r²SCAN gives a Zn atom (bonded to 4 O; 3.90 Å from the defect) at an O vacancy (charge 0; the missing O was bonded to 1 Ga and 2 Zn; nearest metals Zn at 1.4 Å, Ga at 1.5 Å, Zn at 2.2 Å, Ga at 3.2 Å and Ga at 3.5 Å) in non-crystalline Ga-Zn oxide of metal composition Ga:Zn = 1:2 (remark: not checked against measurements; a learned potential made the glass; with the core hole its sign may differ) a Zn 1s BE shift (initial state only) vs. mean Zn BE of the defect-free film of 0.04 eV and an initial-state chemical shift of the Zn 1s XPS binding energy from the same atom's defect-free value of 0.00 eV.
PBEsol at r2SCAN's lattice gives a complex of a substitutional Ge impurity at the Al site and the H interstitial in α-aluminium oxide (R-3c) (charge -2, C3 symmetry, local vibrational mode: the highest of 2, mainly a stretch of Ge-H) (remark: rough, as the stretch pulls hard on its neighbours) a ν_harm of 2335 cm^-1.
DD-RSH-CAM predicts that interstitial Cl in 2H-WSe2 (P63/mmc) (remark: a lower state may be missing; this method missed its lab check) has a most positive thermodynamically stable charge state of 1 e and a lowest stable defect charge state of -1 e.
HSE predicts that a substitutional F impurity at the C site in 4H-carborundum (P63mc) (4H polytype, charge +2, spin 1/2, on the quasi-cubic site of C, about Cs symmetry, nucleus: C with 4 Si at 1.87 to 1.89 Å, 4.55 Å from the atom with the most spin, mean of 2 alike) (remark: this charge is never the stable one) has a smallest-magnitude principal value of the ¹³C hyperfine tensor of 16.6 MHz, an intermediate-magnitude principal value of the ¹³C hyperfine tensor of 16.8 MHz, a ¹³C hyperfine tensor eigenvalue with the largest absolute value of 18.3 MHz and a core-polarization contribution to the ¹³C isotropic hyperfine coupling constant of -0.07 MHz.
rev-vdW-DF2//r2SCAN+rVV10 predicts that the etch step (*Ge)3GeH + HF(g) → (*Ge)2GeHF + *GeH (HF breaking the Ge-Ge back bond) on Ge(111), with one H on each top Ge atom (1.25 nm² cell) (remark: r2SCAN+rVV10 missed its lab check on barriers) has an Ea (from the adsorbed state) of 1.85 eV, a saddle-point energy relative to the separated-reactant asymptote of 1.70 eV and an activation energy of the reverse reaction of 1.08 eV.
DD-RSH-CAM predicts that the As interstitial in aluminium antimonide (remark: a lower state may be missing; spin-orbit coupling matters here, and is left out; a charge may not be stable; this method missed its lab check) has a (+1/0) CTL above the VBM of 0.63 eV, a (+1/0) CTL below the CBM of 1.16 eV, a (0/-1) CTL above the VBM of 0.73 eV and a (0/-1) CTL below the CBM of 1.07 eV.
ωB97X-D3(BJ) gives the gas-phase Co(CO)2(NO) + HCl → CoHCl(CO)2(NO) oxidative addition transition state (singlet path) (remark: spin-contaminated) an unsigned imaginary frequency νi of 733 cm^-1, a Hirshfeld charge of the first reactant fragment of 0.18 e and a magnitude of the net spin population on the first reactant's atoms of 0.06.
rev-vdW-DF2 predicts that the surface reaction Al(CH3)Cl_ads → AlCl_ads + CH3_ads on Al3Ta(110), Al termination (remark: this method missed its lab check; the saddle has no imaginary mode on a rigid slab) has an Ea from the adsorbed reactant of 0.75 eV.
r2SCAN-D4//ωB97X-D3(BJ) gives the gas-phase ion-pair formation e⁻ + SiF3 → SiF2⁺ + F⁻ + e⁻ (remark: not checked against measurements) a thermochemical threshold Eth(0 K) of 11.94 eV.
r2SCAN on HSE06 geometries predicts that a complex of a substitutional N impurity at the O site and the H interstitial in hafnon (hafnium orthosilicate) (charge +1, spin 1/2, about C1 symmetry) (remark: this charge is never the stable one) has a total net spin on hydrogen atoms of 0.03 electrons, a total net spin on hafnium atoms of 0.00 electrons, a total net spin on nitrogen atoms of 0.70 electrons, a total net spin on oxygen atoms of 0.27 electrons and a total net spin on silicon atoms of -0.01 electrons.
PW6B95-D3(BJ)//ωB97X-D3(BJ) gives the metathesis reaction MoF6(g) + SiH3N(CH3)2(g) → Mo(N(CH3)2)F5(g) + SiH3F(g) (remark: not checked against measurements) an enthalpy of reaction at 298 K of -101.1 kJ/mol.
transition-state theory on r2SCAN+rVV10 gives an isolated Mo atom adsorbed on Ta(110) covered by two pseudomorphic W overlayers (remark: not checked against measurements; the added element's arrangement is assumed) a hopping rate per path in the easiest direction at 25 °C of 0.012 s⁻¹, a hopping rate per path in the easiest direction at 100 °C of 8.2 s⁻¹, a hopping rate per path in the easiest direction at 250 °C of 14000 s⁻¹ and a hopping rate per path in the easiest direction at 400 °C of 910000 s⁻¹.
r2SCAN+rVV10 predicts that wurtzite Al0.83Sc0.17N with compensating vacancies on 2.08% of the cation sites and compensating vacancies on 2.08% of the N sites (stress-free, one quasi-random Al39Sc8N47 cell, uniform polarization reversal through the layered hexagonal structure) has a Ps = ΔP/2 along the c axis of 115.1 μC cm⁻², a mean anion–cation relative displacement of 1.076 Å and an anion effective charge Z_eff averaged over its displacement of -2.99 e.
RPBE gives diffusion of the Si vacancy along the metastable form of the coincidence interface of C54 TiSi2(001) with N-terminated wurtzite AlN(000-1) (matched at 4:9 surface cells, rotated by 0.1°, AlN strained by 2.5% and 1.9%, with a the shortest axis and c the longest) (remark: the same calculation in r2SCAN missed its lab check; an idealized interface; the clean interface may be only metastable) a segregation energy of the defect from the TiSi2 lattice interior (negative = trapped at the boundary) of -2.28 eV.
harmonic transition-state theory on rev-vdW-DF2 predicts that CHCHCHCCHO* + O* → CHCHCHCCO* + OH* on Cu(111) (remark: this method missed its lab check on barriers) has a log₁₀(k1/s⁻¹), forward step, per site with θ = 1 for each adsorbed reactant, T = 200 °C of 1.0, a log₁₀(k1/s⁻¹), forward step, per site with θ = 1 for each adsorbed reactant, T = 300 °C of 3.2, a log₁₀(k1/s⁻¹), forward step, per site with θ = 1 for each adsorbed reactant, T = 400 °C of 4.7 and a 300 °C reverse rate constant per site at unit coverages, log10(k/s⁻¹) of 0.9.
r2SCAN+rVV10 predicts that a bilayer of WSSe (S-W-Se from the bottom) on MoSSe (Se-Mo-S from the bottom) in AbA BaB stacking (sites lettered from the bottom, anions in capitals, strained to a common lattice) (remark: not checked against measurements) has a valence band maximum at the Γ point with respect to the top-surface vacuum level of -4.838 eV, a proportion of the valence-band-edge state localised in layer 1 from the bottom of 43 %, a proportion of the valence-band-edge state localised in layer 2 from the bottom of 57 %, a K-point conduction-band minimum (CBM) measured from the upper-surface vacuum level of -3.824 eV, a contribution of layer 1 from the bottom to the conduction band minimum of 100 % and a contribution of layer 2 from the bottom to the conduction band minimum of 0.00 %.